Task: estimate the HSE result for CsRb$_2$PO$_4$ (I-42m).
Answer: CBM effective mass 0.46 m0

Q: What does r2SCAN-L give for Sc3InGa2N6 (Amm2) (remark: doubtful)?
A: The CBM effective mass is 0.38 m0.

Task: estimate the GGA-PBEsol result for CrNbCN (P4/mmm) (+2.4% isotropic strain within the (001) plane).
Answer: density of electronic states g(E) within roughly 0.4 eV on either side of the Fermi level 0.370 states/eV per atom, largest local magnetic moment (spin contribution) 2.451 μ_B, strain energy 20.10 meV atom⁻¹ and mean biaxial stress (tension positive) 13.09 GPa

Task: estimate the MACE-MPA-0 (machine-learned potential) result for Sr$_2$CaO$_2$I$_2$ (C2/m).
Answer: atomic volume 27.8 Å^3/atom

Task: estimate the MS1 result for ZrTaGaC (P-3m1).
Answer: reflectance at 589 nm 48.69 %, index of refraction at 589 nm 3.618, imaginary part of the refractive index at 589 nm 2.623, index of refraction at 193 nm 2.019 and imaginary part of the refractive index at 193 nm 2.240

Task: estimate the GGA-PBEsol result for anticotunnite Mg$_2$Si ([001] axis strained uniaxially by +1.6%).
Answer: density of electronic states g(E) within roughly 0.4 eV on either side of the Fermi level 0.244 states/eV per atom, strain energy 1.647 meV atom⁻¹ and longitudinal stress in uniaxial tension (+) or compression (−) 1.551 GPa

Task: estimate the r²SCAN result for Ca2VO4 (I4/mmm).
Answer: crystal density 3.888 g cm⁻³, average distance from each atom to its closest neighbor 2.010 angstrom, a 3.715 angstrom, unit cell dimension c 12.08 angstrom and mean distance between the calcium site and the 9 closest atoms 2.568 angstrom

Task: estimate the LDA result for Co$_3$Ni (R-3m).
Answer: magnetic moment per atom 1.31 μB/atom

Q: What does MS-PBEl give for Ag$_2$TlNbO$_4$ (I-42m)?
A: The directionally averaged hole effective mass (harmonic mean) is 1.832 m0.

Task: estimate the SOGGA result for Ca3Mg3In2Ga (P-62m).
Answer: formation energy per atom -0.35 eV atom⁻¹

Q: What does TASK give for Ge3Sn3Si2 (Cm) (+1.5% biaxial strain in the (001) plane)?
A: The calculated lowest direct band-gap energy E$_{dir}$ is 0.670 eV.

Task: estimate the MS0 result for C2Cl4N3P (Cmcm) (at 0.5 GPa).
Answer: directionally averaged hole effective mass (harmonic mean) 1.860 m0

Task: estimate the PBE0 result for Ga$_4$BPAs$_4$ (Imm2).
Answer: calculated lowest direct band-gap energy E$_{dir}$ 1.652 eV

Task: estimate the r2SCAN+D3(BJ) result for Pd$_7$Tl (Fm-3m) (keeping the Pd$_7$Al lattice).
Answer: density of electronic states g(E) within roughly 0.2 eV on either side of the Fermi level 1.219 states/eV per atom

Task: estimate the LDA result for C16H10CdN4S4 (C2) (remark: doubtful).
Answer: directionally averaged hole effective mass (harmonic mean) 3.932 m0

Q: What does GGA-PBEsol give for chalcopyrite AgGaSe$_2$ (remark: doubtful: the gap is so narrow that the bands may be inverted)?
A: The directionally averaged hole effective mass (harmonic mean) is 0.085 m0.